First-principles data

V-Ni-Sn compound V2Ni9Sn (space group P4/mmm) by r²SCAN => lightness in the CIE L*a*b* color space 85, CIELAB red-green coordinate a* 1, CIE b* 1, CIELAB chroma 1
Y2Mg3Pd2 (space group C2/m) by r²SCAN => lightness in the CIE L*a*b* color space 83, CIELAB red-green coordinate a* -1, CIE b* 8, CIELAB chroma 8
Nb-Ni-Rh-Cu compound NbNiRhCu (space group I-4m2) by r²SCAN => lightness in the CIE L*a*b* color space 80, CIELAB red-green coordinate a* -2, CIE b* 3, CIELAB chroma 4
Ti3Ni12Si (titanium nickel silicide) (space group P4/mmm) by r²SCAN => lightness in the CIE L*a*b* color space 83, CIELAB red-green coordinate a* 2, CIE b* -2, CIELAB chroma 3
MgRuRhGe (magnesium ruthenium rhodium germanide) (space group F-43m) by r²SCAN => lightness in the CIE L*a*b* color space 73, CIELAB red-green coordinate a* -2, CIE b* 0.00, CIELAB chroma 2
Er-Pd-Sn compound ErPdSn (space group Pnma) by r²SCAN => lightness in the CIE L*a*b* color space 73, CIELAB red-green coordinate a* 3, CIE b* 9, CIELAB chroma 9
Sr-Pd-Ga compound Sr5Pd2Ga (space group I4/mcm) by r²SCAN => lightness in the CIE L*a*b* color space 78, CIELAB red-green coordinate a* -1, CIE b* 1, CIELAB chroma 2
La-Mg-In compound La6Mg5In (space group Cmmm) by r²SCAN => lightness in the CIE L*a*b* color space 80, CIELAB red-green coordinate a* 3, CIE b* 0.00, CIELAB chroma 3
Sr-Rh-Pt-Ga compound Sr2RhPt3Ga4 (space group P-4m2) by r²SCAN => lightness in the CIE L*a*b* color space 83, CIELAB red-green coordinate a* -3, CIE b* 8, CIELAB chroma 8
Sc-Ag compound Sc2Ag (space group I4/mmm) by r²SCAN => lightness in the CIE L*a*b* color space 78, CIELAB red-green coordinate a* -7, CIE b* 8, CIELAB chroma 10
LaMnC2 (lanthanum manganese carbide) (space group Amm2) by r²SCAN => lightness in the CIE L*a*b* color space 73, CIELAB red-green coordinate a* 0.00, CIE b* 5, CIELAB chroma 5
Ca3ZnSc3S8 (calcium zinc scandium sulfide) (space group R-3m) by r²SCAN => lightness in the CIE L*a*b* color space 49, CIELAB red-green coordinate a* -1, CIE b* -8, CIELAB chroma 8